DFT results

Crystal & Case & Method & Density of states at the Fermi energy [states/eV per atom] \\
\hline
MoN & (11-20) film, approximately 7 Å thick & LDA & 0.777 \\